Simulation summary

NaNCO (R-3) (on the lattice of AgNCO) was studied in r2SCAN (remark: doubtful: two programs disagree under PBEsol), where its mean distance from the Na site to its 2 nearest neighbours equals 2.326 Å.

Within r2SCAN, ZnInAlSe3S (P1) is found to have a volume of 25.2 Å³ per atom.

Nb$_2$Pt (I4/mcm) was studied in HSE06 (remark: without LO-TO splitting), where its top optical phonon equals 274 cm⁻¹.

Within LDA, AgCuIn$_2$S$_2$Te$_2$ (C2) is found to have a volume of 25.7 Å³ per atom.

GaAl4P5 (Imm2) was studied in N12, where its volume equals 19.8 Å³ per atom.

LiBiTe$_2$ (R$\bar{3}$m) was studied in PBEsol, where its hole mass (harmonic mean over directions) equals 0.943 m_e.

HfZrTa$_2$V$_4$Ge$_4$ (I4mm) was studied in WC, where its density of states within about 0.4 eV of the Fermi level equals 0.502 states/eV per atom.

CsOsF$_6$ (R$\bar{3}$) (under uniaxial strain of +1.5% in the [1$\bar{1}$00] direction) was studied in vdW-DF-cx, where its net moment equals 0.38 μB per atom.

Within r2SCAN, LaScF6 (Fm-3m) is found to have an energy of formation of -4.31 eV per atom.

Sc2AlN3 (P21/m) was studied in HSE06 (remark: doubtful), where its mean electron mass equals 0.33 electron masses.

CaCrMnP2 (I-4m2) (+1.5% biaxial strain in the (100) plane) was studied in HSE06, where its computed band gap equals 0.00 eV.

Within HSE06, Na$_2$SrSiO$_4$ (I$\bar{4}$2m) is found to have an energy of formation of -2.55 eV per atom.

ZrV$_3$C$_4$ (Pm$\bar{3}$m) was studied in GFN1-xTB (tight binding) (remark: without LO-TO splitting), where its top optical phonon equals 903 cm⁻¹.

LiYS2 (I41/amd) was studied in r2SCAN, where its energy of formation equals -2.15 eV per atom.

Within HSE06, Li$_5$Pd (P$\bar{6}$2m) is found to have an energy of formation of -0.22 eV per atom.

Ca3MgPAsI2 (Pm) was studied in r2SCAN, where its volume equals 29.5 Å³ per atom.

Ga$_2$AlBN$_4$ (P3m1) was studied in PBEsol, where its volume equals 9.8 Å³ per atom.

HfNb$_4$ (C2/m) was studied in PET-OMat-S (machine-learned potential), where its volume equals 19.0 Å³ per atom.

NiCuAl (Imm2) was studied in PBEsol (remark: without LO-TO splitting), where its top optical phonon equals 312 cm⁻¹.

Pd$_3$ZnO$_6$ (Cmmm) was studied in r2SCAN (remark: doubtful: the gap is so narrow that the bands may be inverted), where its hole mass (harmonic mean over directions) equals 1.260 m_e.

Within LDA, W$_2$CuRuIr$_2$Rh$_2$ (C222) is found to have a computed band gap of 0.00 eV.

Within GW (G₀W₀@HSE06), KRhSe2 (R-3m) (on the lattice of RbRhSe2) is found to have a computed band gap of 1.85 eV.

Be$_6$S$_5$O (P31m) (under biaxial strain of +1.6% in the (0001) plane) was studied in HSE06+BSE, where its refractive index at 589 nm with excitons equals 2.418.

Rb3SbTe3 (R3m) (on the lattice of Cs3SbTe3) was studied in MACE-MPA-0 (machine-learned potential), where its lowest optical phonon at the zone centre (negative if imaginary) equals 29.00 cm⁻¹.

Within HSE06, TiMoN (P4/nmm) is found to have a volume of 11.6 Å³ per atom.

Nb$_3$MoRu$_2$ (Cmmm) (under biaxial strain of -1.5% in the (001) plane) was studied in r2SCAN (remark: without LO-TO splitting), where its top optical phonon equals 267 cm⁻¹.

CdHg5Se2Te4 (Cm) (at 3 GPa) was studied in r2SCAN (remark: without LO-TO splitting), where its top optical phonon equals 182 cm⁻¹.

Within r2SCAN+SOC, Sn3NbGa2N2 (P3m1) is found to have an energy of formation of 0.10 eV per atom.

Rb$_3$AgI$_2$ (Immm) was studied in HSE03, where its lowest optical phonon at the zone centre (negative if imaginary) equals 33.02 cm⁻¹.

Within r2SCAN, AgTlTe (Pnma) is found to have a lowest optical phonon at the zone centre (negative if imaginary) of 21.60 cm⁻¹.

Within optB88-vdW, Cs$_2$LiAlF$_6$ (P$\bar{3}$m1) is found to have a computed band gap of 7.35 eV.

Within SevenNet-0 (machine-learned potential), YRhPtZn (F$\bar{4}$3m) is found to have a volume of 17.6 Å³ per atom.